NaHgPO4 (Cmcm), p-type carriers by HSE06 + SOC => absolute Seebeck coefficient S(T = 900 K) at doping level N = 1e+18 cm⁻³ 822 uV/K, absolute Seebeck coefficient S(T = 900 K) at doping level N = 1e+19 cm⁻³ 623 uV/K, absolute Seebeck coefficient S(T = 900 K) at doping level N = 1e+20 cm⁻³ 425 uV/K, absolute Seebeck coefficient S(T = 900 K) at doping level N = 1e+21 cm⁻³ 230 uV/K
LiAg3Ir2O6 (C2/m) by r2SCAN => absolute local spin moment on Ir including SOC 0.35 μ_B, total spin magnetization with SOC 1.59 μB per formula unit
Hf3SiO8 (I-42m), Nb on Hf's site, site 4d at 0 0.5 0.25 by r2SCAN with HSE06 band edges => no-phonon line energy for hole trapping by the defect in charge state 0 4.05 eV, relaxation energy for hole capture in charge state 0 0.91 eV, avg. phonon energy (h⁺ capture at q = 0) 82 meV, lower-bound Huang-Rhys factor for capture of a hole by the defect with charge 0 11.1, classical barrier for nonradiative hole capture in charge state 0 2.71 eV, luminescence peak if a centre of charge 0 captures a hole radiatively 3.14 eV
melt-quenched amorphous W61Zr13Ti9Si17 by r2SCAN (remark: a learned potential made the glass; the density missed its lab check) => mean coordination by solid-angle shells 12.383, mean bond length by solid-angle shells 2.91 Å
Y3AlC3 (Pmma) by r2SCAN + SOC (remark: The undoped crystal's own electrons and holes change the coefficient by 10 μV/K or more up to 10²¹ per cm³ at 300 K, up to 10²¹ at 600 K and up to 10²¹ at 900 K, and the second set's often at heavier doping and lower temperature too. Those values, of which some even have their sign reversed, hang on the overlap, and on giving electrons and holes the same relaxation time. r2SCAN can close a real gap. HSE06 gives these bands no gap) => intrinsic S at 600 K 0 uV/K
NiIrGe2 (Pmc21) by r2SCAN => EFG V_zz (Ir) 13.5 ×10²¹ V/m², asymmetry parameter of the electric field gradient at Ir 0.82
GaAlVF6 (P312) by r2SCAN+U => rms displacement of F along c at 298 K 0.163 Å, rms thermal displacement of F atoms normal to the c axis at 298 K 0.133 Å
ZrCrSi (Pnma) by r2SCAN + SOC => orbital contribution to the Zr magnetic moment with spins oriented along the c axis -0.007 μ_B, orbital contribution to the Cr magnetic moment with spins oriented along the c axis -0.017 μ_B, μ_orb of Cr (spins ∥ a) -0.017 μ_B
NbNiTe5 (Cmcm), electrons by r2SCAN + SOC (remark: The undoped crystal's own electrons and holes change the coefficient by 10 μV/K or more up to 10²⁰ per cm³ at 300 K, up to 10²⁰ at 600 K and up to 10²¹ at 900 K, and the second set's often at heavier doping and lower temperature too. Those values hang on the overlap, and on giving electrons and holes the same relaxation time. r2SCAN can close a real gap. HSE06 gives these bands no gap) => absolute Seebeck coefficient S(T = 900 K) at doping level N = 1e+18 cm⁻³ -3 uV/K, absolute Seebeck coefficient S(T = 900 K) at doping level N = 1e+19 cm⁻³ -3 uV/K, absolute Seebeck coefficient S(T = 900 K) at doping level N = 1e+20 cm⁻³ -3 uV/K
HfVTe4 (P2/m) by r2SCAN + SOC => m_orb(Hf) for M ∥ [1 0 0.18] -0.010 μ_B, m_orb(V) for M ∥ [1 0 0.18] -0.019 μ_B, orbital magnetic moment of hafnium with spins along the b axis 0.006 μ_B, orbital magnetic moment of vanadium with spins along the b axis 0.002 μ_B
Ge3F8 (P21/c), Cl at the F position (Cl_{F}), 4e (0.02, 0.56, 0.36), under optimal growth conditions for forming this defect by r2SCAN+rVV10 with HSE06 band edges => formation energy (charge +1, Fermi level at VBM) -0.42 eV
SrRu2O6 (P-31m) by r2SCAN => Néel temperature T_N 313 K, maximum magnon velocity v_max 55 km/s; vs measured: Néel temperature = 560 K
AgFe(SeO4)2 (C2/m), at 300 K by r2SCAN+U => median mean free path of heat carriers 2.1 nm, median relaxation time of heat-carrying phonons 1.1 ps
K4Ce3PmS8 (R-3m) by r2SCAN+rVV10 shifted to the HSE06 gap (remark: 4f levels left out) => photon energy hν at the 1 per micron onset of direct absorption 2.96 eV, calculated onset–gap separation (E_onset − E_gap) 0.06 eV, photon energy hν at the 10 per micron onset of direct absorption 5.41 eV, direct-transition absorption coefficient α(589 nm) 0.00 per μm, ideal solar cell efficiency for a 0.5 μm thick absorber with direct absorption only 4.5 %
Y2Pt6B (P-3m1) by r2SCAN => EFG V_zz (Pt) -16.7 ×10²¹ V/m², asymmetry parameter of the electric field gradient at Pt 0.98
Y4Rh (I41/amd) by r2SCAN => number of electrons outside the atoms per formula unit 0.14
melt-quenched amorphous Ni59Ti41 by r2SCAN (remark: a learned potential made the glass; the density missed its lab check) => mean coordination by solid-angle shells 12.280, mean bond length by solid-angle shells 2.637 Å
Ba3BiHf2O9 (P-3m1) by r2SCAN shifted to the HSE06 gap => calculated onset–gap separation (E_onset − E_gap) 0.03 eV, photon energy hν at the 10 per micron onset of direct absorption 1.30 eV, direct-transition absorption coefficient α(589 nm) 0.00 per μm, ideal solar cell efficiency for a 0.5 μm thick absorber with direct absorption only 6.5 %
Tl3Ce3NpSe8 (R-3m) by r2SCAN+rVV10 shifted to the HSE06 gap => n_⊥c (λ = 589 nm) 2.45, index of refraction along c at a wavelength of 589 nm 2.50
Ag2GaAlTe4 (I-4) by r2SCAN+rVV10 and r2SCAN => polaronic hole mass 0.36 mₑ
Zr3RhIr2 (Immm) by r2SCAN => EFG V_zz (Ir) 22.1 ×10²¹ V/m², asymmetry parameter of the electric field gradient at Ir 0.04, magnitude of the Ir quadrupole coupling constant 436 MHz, highest NQR transition frequency for Ir 218 MHz
Pd3Pt (I4/mmm) by r2SCAN => EFG V_zz (Pt) 0.70 ×10²¹ V/m², asymmetry parameter of the electric field gradient at Pt 0.00
Ba2LaAg5S6 (C2/m) by r2SCAN + SOC => thermoelectric power of the undoped crystal along its least conducting principal axis at 900 K 35 uV/K
CaB4S7 (Pmn21), interstitial B by DD-RSH-CAM (remark: further charges may be stable) => (3+/2+) triple donor level above the valence band 0.94 eV, (3+/2+) triple donor level below the conduction band 3.25 eV, (2+/1+) double donor level above the valence band 2.03 eV, (2+/1+) double donor level below the conduction band 2.15 eV, (1+/1−) transition level above the valence band 2.38 eV, (1+/1−) transition level below the conduction band 1.80 eV